DFT results

BaSiTe3 in P-1 by DFT (r2SCAN) (remark: without LO-TO splitting) -> highest-frequency Γ mode without LO–TO splitting 384 cm^-1
InGeGaTe3 in I4mm, under biaxial strain of +2% in the (100) plane by DFT (PBEsol) (remark: without LO-TO splitting) -> highest-frequency Γ mode without LO–TO splitting 143 cm^-1